* V3PdN (Cmcm): DFT-r2SCAN magnetic moment 0.00 μB/atom
* K3Gd(PO4)2 (P21/m): DFT-r2SCAN electrons per atom (filled shells, K 3p) 6.0, band centre from the valence band top (filled shells, K 3p) -11.45 eV, electrons per atom (filled shells, Gd 5d) 1.2, band centre from the valence band top (filled shells, Gd 5d) -3.38 eV, electrons per atom (filled shells, Gd 4f) 7.1, band centre from the valence band top (filled shells, Gd 4f) -2.59 eV